Computed values

| Crystal | Case | Theory | Remark | Fermi level, counted upwards from the conduction band minimum, at which the ion takes two electrons and parts into a neutral O vacancy and a distant ion (charge +1) [eV] |
|---|---|---|---|---|
| F on O's site in amorphous InGaZnO4 (cooled at 3 K/ps) | at an O site originally bonded to Ga at 1.85 Å, Zn at 2.03 Å, Zn at 2.07 Å, Zn at 2.09 Å | DD-PBE0 | a learned potential made the glass; not checked against measurements; one site in one model | 0.53 |
| substitutional F on the O site in amorphous In-Ga-O (In:Ga = 2:1) | on a fourfold-coordinated O site with In neighbors at 2.12, 2.15, 2.24 and 2.26 Å in the defect-free host | r2SCAN | a learned potential made the glass; not checked against measurements; one site in one model; it settled at another place or with other bonds; includes a lasting rearrangement of the glass | 1.27 |